Computed values

Within r²SCAN, monoclinic AgInSe₂O₈ (#12) (for T = 300 K) is found to have a heat-carrier mean free path (median) of 3.0 nm, a median velocity of the phonons responsible for heat conduction of 1.7 km s⁻¹ and a median relaxation time of heat-carrying phonons of 1.8 ps.
monoclinic BiTeSe₃ (#11) was studied in r2SCAN + SOC (remark: The undoped crystal's own electrons and holes change the coefficient by 10 μV/K or more up to 10²¹ per cm³ at 300 K, up to 10²¹ at 600 K and up to 10²¹ at 900 K, and the second set's often at heavier doping and lower temperature too. Those values, of which some even have their sign reversed, hang on the overlap, and on giving electrons and holes the same relaxation time. r2SCAN can close a real gap. HSE06 gives these bands no gap), where its undoped Seebeck coefficient along the third-best conducting direction at 300 K equals -9 μV K⁻¹, its undoped Seebeck coefficient along the third-best conducting direction at 600 K equals -18 μV K⁻¹ and its undoped Seebeck coefficient along the third-best conducting direction at 900 K equals -23 μV K⁻¹.